Computed values

With r2SCAN+D3(BJ)-ATM, we obtain for tetragonal Sc3RuAl2 (P4/mmm) an average volume per atom of 18.1 A^3/atom.
Calculations on tetragonal Al6PAs5 (P-4m2) (at 3 GPa) with DFT (PBEsol) yield an average volume per atom of 21.7 A^3/atom.
With HSE06 hybrid DFT, we obtain for hexagonal Ba2MgCl6 (P-62m) an average volume per atom of 25.6 A^3/atom.
Calculations on cubic Pb3P4 (P-43m) with DFT-LDA yield an average volume per atom of 23.8 A^3/atom.